Calculated properties

According to r2SCAN+rVV10, a gain peak (mostly the O-H stretch of weakly hydrogen-bonded OH bonded to Si; the 2nd highest in wavenumber of 3 such) in the infrared difference spectrum (after less before, reacting groups only, field normal to the surface, 20 cm-1 line width) of the step O-MoOCl3* + H → O-MoOCl2* + HCl (earlier: MoOCl4 binds at O-H and loses Cl as HCl) on low-cristobalite SiO2(101) (single-silanol coverage: 4.9 nm⁻²) (in-plane cell area of 1.6 nm²) (remark: not checked against measurements; the product may have lower forms) has an infrared intensity gained (per cell, as that of one line of the same height) of 7.3 km/mol. At the r2SCAN+rVV10 level, a gain peak (mostly the Ge-H stretch of GeH bonded to two Ge) in the infrared difference spectrum (after less before, reacting groups only, field normal to the surface, 20 cm-1 line width) of the step GeH3* → GeH* + H2(g) (at two bonded surface atoms (Ge-GeH3 and Ge-H)) on otherwise H-terminated Si(110) (in-plane cell area of 1.3 nm²) (remark: not checked against measurements; the product may have lower forms) shows an infrared intensity gained (per cell, as that of one line of the same height) of 1.3 km/mol.